Within HSE06 with spin–orbit coupling, free carriers (electrons) in AlAsO$_{4}$ (#82) is found to have a Seebeck coefficient α for a doping density of 1e+18/cm³ at 900 K of -557 μV K⁻¹, a Seebeck coefficient α for a doping density of 1e+19/cm³ at 900 K of -360 μV K⁻¹ and a Seebeck coefficient α for a doping density of 1e+20/cm³ at 900 K of -175 μV K⁻¹. Holes in half-Heusler NbIrGe (F-43m) was studied in HSE06 with spin–orbit coupling, where its Seebeck coefficient α for a doping density of 1e+18/cm³ at 900 K equals 784 μV K⁻¹, its Seebeck coefficient α for a doping density of 1e+19/cm³ at 900 K equals 604 μV K⁻¹, its Seebeck coefficient α for a doping density of 1e+20/cm³ at 900 K equals 407 μV K⁻¹ and its Seebeck coefficient α for a doping density of 1e+21/cm³ at 900 K equals 221 μV K⁻¹. Within r2SCAN with spin–orbit coupling, free carriers (electrons) in IrGa$_{2}$ (#63) (remark: The undoped crystal's own electrons and holes change the coefficient by 10 μV/K or more up to 10²¹ per cm³ at 300 K, up to 10²¹ at 600 K and up to 10²¹ at 900 K, and the second set's often at heavier doping and lower temperature too. Those values, of which some even have their sign reversed, hang on the overlap, and on giving electrons and holes the same relaxation time. HSE06 gives these bands no gap) is found to have a Seebeck coefficient α for a doping density of 1e+18/cm³ at 900 K of 4 μV K⁻¹, a Seebeck coefficient α for a doping density of 1e+19/cm³ at 900 K of 4 μV K⁻¹, a Seebeck coefficient α for a doping density of 1e+20/cm³ at 900 K of 4 μV K⁻¹ and a Seebeck coefficient α for a doping density of 1e+21/cm³ at 900 K of 8 μV K⁻¹. Holes in Ba4Bi2O (P21/m) was studied in r2SCAN with spin–orbit coupling (remark: The undoped crystal's own electrons and holes change the coefficient by 10 μV/K or more up to 10¹⁸ per cm³ at 600 K and up to 10¹⁹ at 900 K, and the second set's often at heavier doping and lower temperature too. Those values hang on the gap, and on giving electrons and holes the same relaxation time. r2SCAN usually makes a gap too narrow. HSE06 gives these bands a gap of 0.61 eV), where its Seebeck coefficient α for a doping density of 1e+18/cm³ at 900 K equals 38 μV K⁻¹, its Seebeck coefficient α for a doping density of 1e+19/cm³ at 900 K equals 366 μV K⁻¹, its Seebeck coefficient α for a doping density of 1e+20/cm³ at 900 K equals 222 μV K⁻¹ and its Seebeck coefficient α for a doping density of 1e+21/cm³ at 900 K equals 62 μV K⁻¹.